Ga on Zr's site in monoclinic ZrO2 in P21/c (charge +2, spin 3/2, about C1 symmetry, nucleus: Zr with 7 O at 2.02 to 2.29 Å, 2.29 Å from the atom with the most spin) was studied in PBEsol on HSE06 geometries (remark: a lower, rearranged state exists), where its quadrupole coupling eQVzz/h of ⁹¹Zr equals -44.1 MHz and its net spin on the atom (in its Voronoi cell) equals -0.020 electrons.